DFT results

CH3NC(CH3)NCH2* → CH3NC(CH3)NCH* + H* on Ir(111) was studied in rev-vdW-DF2, where its C-H distance in the transition state (breaking bond) equals 1.37 Å, its magnitude of the transition state's imaginary frequency (rigid slab) equals 423 cm-1, its net Bader charge on the adsorbate in the transition state equals -0.28 e and its zero-point correction to the forward barrier equals -0.14 eV.

Within rev-vdW-DF2, the reaction (Cp)* → cyclo[CCHCHCHCH]* + H* on Mo(321) is found to have a C-H distance in the transition state (breaking bond) of 1.63 Å, a magnitude of the transition state's imaginary frequency (rigid slab) of 1071 cm-1, a net Bader charge on the adsorbate in the transition state of -0.82 e and a zero-point correction to the forward barrier of -0.14 eV.

Within rev-vdW-DF2, CH2N* → HCN* + H* on Ru(0001) is found to have a C-H distance in the transition state (breaking bond) of 1.48 Å, a magnitude of the transition state's imaginary frequency (rigid slab) of 749 cm-1, a net Bader charge on the adsorbate in the transition state of -0.69 e and a zero-point correction to the forward barrier of -0.17 eV.

conversion of the ring species cyclo[CH2CH2CH2CH2CH2CH2]* to cyclo[CH2CH2CH2CH2CH2CH]* with release of H* onto Cu(111) was studied in rev-vdW-DF2, where its C-H distance in the transition state (breaking bond) equals 1.94 Å, its magnitude of the transition state's imaginary frequency (rigid slab) equals 568 cm-1, its net Bader charge on the adsorbate in the transition state equals -0.17 e and its zero-point correction to the forward barrier equals -0.18 eV.